First-principles data

formula, symmetry, case, functional, remark, result
amorphous InGaZnO4 with 6.9 OH per nm², -, "band of the bend of OH bonded to Ga (the lower in wavenumber of 2 such; one mode per cell) at the reacting site before the step O-H* + SiMe3(NMe2) → O-SiMe3* + HNMe2, 1.2 nm² cell", r²SCAN+rVV10, "not checked against measurements; one small patch, and a learned potential made the glass", IR intensity per cell from the dynamic dipole normal to the surface 25 km/mol
MgZnO2, Pmc21, "Ag on Mg's site, an ordered alloy, with the pure elements as reservoirs", DFT-HSE06, not checked against measurements, energy of defect formation with the Fermi level at the gap centre 6.76 eV; stable charge state q at midgap E_F -1 e; formation energy in the +1 charge state with the Fermi level at the valence band maximum 6.18 eV; formation energy in the 0 charge state with the Fermi level at the valence band maximum 6.96 eV; formation energy in the -1 charge state with the Fermi level at the valence band maximum 8.69 eV